Calculated properties

Compound; Space group; Method; Shear modulus [GPa]; Young's modulus [GPa]; Poisson ratio; Density [g/cm³]; Hydrostatic bulk modulus [GPa]; Universal anisotropy index; lab value
Ni4IrCu intermetallic; #12; r2SCAN; 98.2; 257; 0.31; 11.9; 227; 0.91; -
NbZnLaBaO6; #1; r2SCAN; 60.0; 158; 0.32; 6.65; 144; 0.62; -
BaTiOF4; Pbcm; r2SCAN; 28.4; 73.7; 0.30; 4.70; 56.7; 0.89; -
Ge2As2Te5; #164; r²SCAN+rVV10; 29.0; 69.8; 0.21; 6.31; 36.4; 1.6; density 6.3 g/cm³ (trigonal, X-ray density)
Ca2Pt3InGa4; P-4m2; r2SCAN; 26.2; 72.2; 0.38; 8.99; 97.1; 0.23; -
BaAgZnF7; P21/c; r2SCAN; 24.3; 64.2; 0.32; 5.34; 59.0; 0.47; -
Ni2PtAl3; P-3m1; r2SCAN; 61.1; 165; 0.35; 8.57; 185; 3.7; -
Ca2NiPdZn; Imm2; r2SCAN; 29.6; 77.3; 0.31; 5.14; 65.9; 0.38; -
Ba4As2O; #107; r²SCAN+rVV10; 20.5; 53.0; 0.29; 5.22; 42.0; 0.13; -
VRhIrZn intermetallic; #25; r2SCAN; 89.3; 238; 0.33; 12.6; 234; 1.3; -
2H-Ge0.5Si0.5; -; r2SCAN; 63.6; 152; 0.20; 3.93; 84.2; 0.21; -
BaSr4In intermetallic; #123; r2SCAN; 10.7; 25.6; 0.20; 3.33; 14.2; 0.35; -